DFT results

Task: estimate the DD-r2SCANH result for a Zn-for-Al substitution in Ca2Al2Se5 [#164] (substitution level 1/8) (remark: doubtful).
Answer: net spin magnetisation per cell 0.000 μB and highest spin magnetic moment among all atomic sites 0.000 μB

Task: estimate the HSE06 result for a Sr-for-K substitution in RbKHgTe [#216] (substitution level 1/8) (remark: doubtful).
Answer: net spin magnetisation per cell 1 μB

Task: estimate the r²SCAN result for Cr substituting for Si in Cu2ZnSiSe4 [Pmn21] (1 in 4).
Answer: net spin magnetisation per cell 2 μB and highest spin magnetic moment among all atomic sites 2.700 μB

Task: estimate the r2SCAN+D3(BJ) result for a neutral Zn vacancy in MgCdZn2O4 [#111] (simulation box of 32 atoms).
Answer: net spin magnetisation per cell 2 μB and highest spin magnetic moment among all atomic sites 0.313 μB

Q: What does PBEsol give for a neutral K vacancy in KHfO3 [#12] (simulation box of 40 atoms)?
A: The net spin magnetisation per cell is 1 μB and the highest spin magnetic moment among all atomic sites is 0.116 μB.

In the lab, Ni (fcc, Fm-3m) shows an ordered moment of 0.6 μB (for Ni, 0 K, neutron diffraction).
Task: estimate the PBEsol result for hcp Ni [P63/mmc].
Answer: net spin magnetisation per cell 23.43 μB and highest spin magnetic moment among all atomic sites 0.673 μB

Q: What does LDA give for As substituting for S in MgZnS2 [P-4m2] (1 in 16)?
A: The net spin magnetisation per cell is 1 μB and the highest spin magnetic moment among all atomic sites is 0.668 μB.

Q: What does r²SCAN give for a Hg-for-In substitution in Sc4InAlN6 [#156] (substitution level 1/4) (remark: doubtful)?
A: The net spin magnetisation per cell is 0.334 μB and the highest spin magnetic moment among all atomic sites is 0.040 μB.

Q: What does OFR2 give for Nb substituting for As (3-fold site) in As2Se3 [C2/m] (1 in 12) (remark: doubtful: the moment doesn't fit the electron count, so bands are partly filled on this k-mesh)?
A: The net spin magnetisation per cell is 0.500 μB and the highest spin magnetic moment among all atomic sites is 0.458 μB.

Task: estimate the PBEsol result for a Br-for-O substitution in beta-cristobalite SiO2 [#122] (substitution level 1/16).
Answer: net spin magnetisation per cell 1 μB and highest spin magnetic moment among all atomic sites 0.082 μB

Task: estimate the r²SCAN result for a Ni-for-Te substitution in TeO2 [#19] (with 12.5% nickel).
Answer: net spin magnetisation per cell 2 μB and highest spin magnetic moment among all atomic sites 1.671 μB

Task: estimate the r2SCAN+D3(BJ) result for a Li-for-Se substitution (site 2 of 2) in gamma-GaSe [#160] (substitution level 1/14).
Answer: net spin magnetisation per cell 1 μB and highest spin magnetic moment among all atomic sites 0.087 μB

Q: What does SCAN+rVV10 give for an O-for-F substitution (site 1 of 2) in trirutile Li2TiF6 (with 8.33% oxygen)?
A: The net spin magnetisation per cell is 1 μB and the highest spin magnetic moment among all atomic sites is 0.751 μB.

Q: What does r²SCAN give for a N-for-O substitution (site 1 of 4) in CdZn6O7 [#5] (with 7.14% nitrogen)?
A: The net spin magnetisation per cell is 1 μB and the highest spin magnetic moment among all atomic sites is 0.544 μB.

Q: What does vdW-DF-cx give for a Bi-for-Pt substitution (site 2 of 2) in HfPt3S8 [#12] (substitution level 1/9) (remark: doubtful)?
A: The net spin magnetisation per cell is 0.001 μB and the highest spin magnetic moment among all atomic sites is 0.000 μB.

Task: estimate the vdW-DF-cx result for a Cd-for-vanadium substitution in NbVO5 [#62] (substitution level 1/4).
Answer: net spin magnetisation per cell 3 μB and highest spin magnetic moment among all atomic sites 1.005 μB

Task: estimate the PBEsol result for a Te-for-Bi substitution in Ba2BiTaO6 [#148] (substitution level 1/4).
Answer: net spin magnetisation per cell 1 μB and highest spin magnetic moment among all atomic sites 0.137 μB

Task: estimate the vdW-DF-cx result for Ge substituting for B in LiSrBO3 [P21/c] (1 in 4).
Answer: net spin magnetisation per cell 1 μB and highest spin magnetic moment among all atomic sites 0.427 μB

Q: What does HLE16 give for Fe substituting for Si in akimotoite (MgSiO3) [R-3] (7.14% Fe)?
A: The net spin magnetisation per cell is 4.001 μB and the highest spin magnetic moment among all atomic sites is 3.614 μB.

Task: estimate the r2SCAN+D3(BJ) result for Bi substituting for S in Ag3AsS4 [I-42m] (1 in 32).
Answer: net spin magnetisation per cell 1 μB and highest spin magnetic moment among all atomic sites 0.255 μB

Task: estimate the PBEsol result for a Hg-for-Li substitution in RbLiCrO4 [#173] (substitution level 1/6).
Answer: net spin magnetisation per cell 1 μB and highest spin magnetic moment among all atomic sites 0.149 μB

Q: What does r²SCAN give for a W-for-Bi substitution in Bi2Ge3O9 [#176] (substitution level 1/4)?
A: The net spin magnetisation per cell is 3 μB.

Task: estimate the LDA result for Cu substituting for Mg in Mg2GaPN4 [Pmn21] (25% Cu).
Answer: net spin magnetisation per cell 1 μB and highest spin magnetic moment among all atomic sites 0.425 μB

Q: What does r2SCAN+D3(BJ) give for a Sb-for-Mg substitution in Rb3MgH5 [#140] (substitution level 1/4)?
A: The net spin magnetisation per cell is 1 μB and the highest spin magnetic moment among all atomic sites is 0.241 μB.

Task: estimate the PBEsol result for a F-for-O substitution (next to 1 Co and 1 Mn) in Sr2LaCoMnO7 [#107] (substitution level 1/28) (remark: doubtful).
Answer: net spin magnetisation per cell 18.74 μB

Task: estimate the HSE06 result for a Sr-for-Rb substitution in Rb2K2CdP2 [#166] (substitution level 1/8) (remark: doubtful).
Answer: net spin magnetisation per cell 1 μB

Task: estimate the TASK result for neutral H in an interstitial position in TlCdSbCl6 [#149] (simulation box of 27 atoms).
Answer: net spin magnetisation per cell 1 μB and highest spin magnetic moment among all atomic sites 0.412 μB

Task: estimate the LDA result for a Mg-for-Ta substitution in baddeleyite-type TaNO (substitution level 1/8).
Answer: net spin magnetisation per cell 0.997 μB and highest spin magnetic moment among all atomic sites 0.358 μB

Q: What does r²SCAN give for a neutral As vacancy (site 1 of 5) in Ga6Al2P3As5 [#6] (simulation box of 32 atoms) (remark: doubtful)?
A: The net spin magnetisation per cell is 0.333 μB and the highest spin magnetic moment among all atomic sites is 0.043 μB.

Task: estimate the r2SCAN+rVV10 result for neutral Cl on the S site in Mn2SCl2 [#12] (simulation box of 30 atoms) (remark: doubtful).
Answer: net spin magnetisation per cell 0.000 μB and highest spin magnetic moment among all atomic sites 4.425 μB

Q: What does r²SCAN give for a neutral Ti vacancy (8-fold site) in Ti3IrCo2 [#123] (simulation box of 24 atoms) (remark: doubtful: a label or description may not fit the structure that was computed)?
A: The net spin magnetisation per cell is 7.638 μB.

Q: What does rVV10 give for Cd substituting for V in TiVCl6 [C2/m] (1 in 4)?
A: The net spin magnetisation per cell is 3 μB and the highest spin magnetic moment among all atomic sites is 2.072 μB.